First-principles data

Crystal & Space group & Case & Theory & Remark & Result & measured \\
\hline
MoSeTe & - & sheet & PET-OMat-S (machine-learned potential) & - & mean in-plane stiffness (2D Young's modulus) 80.12 N/m & - \\
aluminum orthotantalate & I4$_1$md, #109 & (110) facet, 6.9 Å film & HSE06@PBE & - & ionization potential 9.17 eV & - \\
InS & P63/mmc & sheet, 1 layer & HSE06@PBE & - & computed band gap 2.65 eV & bulk InS (β, orthorhombic, Pnnm): band gap = 2.07 eV (indirect) \\
zincblende cadmium(II) telluride & - & (110) facet, 14.0 Å film & DFT (LDA) & - & surface energy 0.34 J m⁻² & - \\
calcium diantimonide & P2$_1$/m, #11 & - & DFT-r2SCAN & - & density of states within about 0.4 eV of the Fermi energy 0.255 states/eV per atom & - \\
ordered TiGe$_{0.5}$Si$_{1.5}$ & P2, #3 & As substituting for Ge (AsGe) (site 1 of 2), 1 in 6 & DFT-PBEsol & - & ΔE$_{sub}$ -0.31 eV & - \\
LuOs$_2$Si$_2$ & I4/mmm, #139 & (100) facet, 6.2 Å film & DFT-PBEsol & - & nearest-neighbor distance averaged over all atoms 2.495 Å; geometric slab thickness excluding atomic radii 4.275 Å; minimum interatomic distance 2.318 Å & - \\
ordered Ga$_{0.6}$Al$_{0.4}$As & Cm, #8 & neutral Ga interstitial (Ga$_{\mathrm{i}}$), 30-atom cell & DFT-PBE & - & computed ε(lowest unoccupied) − ε(highest occupied) 0.000 eV; computed largest spacing between adjacent energy levels near the Fermi level 0.205 eV & Ga0.6Al0.4As (alloy, F-43m): band gap = 1.92 eV (film, 296 K, band-edge photoluminescence peak energy, composition by AES) \\
rocksalt rubidium chloride & Fm-3m, #225 & (001) facet, 6.5 Å film & r²SCAN+D3(BJ) & doubtful: it includes the strain energy of another functional's geometry & surface energy 0.18 J m⁻² & - \\
ordered Al$_{0.25}$In$_{0.25}$Ga$_{0.5}$Sb$_{0.25}$As$_{0.75}$ & Pm, #6 & - & DFT-PBEsol & doubtful: the gap is so narrow that the bands may be inverted & hole effective mass (harmonic mean over directions) 0.056 m_0 & - \\
ordered Ge$_{0.5}$Si$_{0.5}$O$_2$ & P-42$_1$m, #113 & (100) facet, 4.4 Å film & DFT-PBE & - & ionization potential 7.85 eV & - \\
Th2GaH4 & I4/mcm & - & DFT-PBEsol & - & density of states within about 0.4 eV of the Fermi energy 0.278 states/eV per atom & - \\